First-principles data

- CuIn₅Se₄S₄ (space group P4̄2m, #111), conduction-band electrons: r2SCAN with spin–orbit coupling (remark: The undoped crystal's own electrons and holes change the coefficient by 10 μV/K or more up to 10¹⁸ per cm³ at 900 K, and the second set's often at heavier doping and lower temperature too. Those values hang on the gap, and on giving electrons and holes the same relaxation time. r2SCAN usually makes a gap too narrow. HSE06 gives these bands a gap of 1.34 eV) thermoelectric power at 900 K and a carrier density of 1e+18 cm⁻³ -287 uV/K, thermoelectric power at 900 K and a carrier density of 1e+19 cm⁻³ -214 uV/K, thermoelectric power at 900 K and a carrier density of 1e+20 cm⁻³ -85 uV/K
- Ba2InNbO6 (space group Fm-3m), holes: r2SCAN with spin–orbit coupling thermoelectric power at 900 K and a carrier density of 1e+18 cm⁻³ 865 uV/K, thermoelectric power at 900 K and a carrier density of 1e+19 cm⁻³ 666 uV/K, thermoelectric power at 900 K and a carrier density of 1e+20 cm⁻³ 468 uV/K, thermoelectric power at 900 K and a carrier density of 1e+21 cm⁻³ 271 uV/K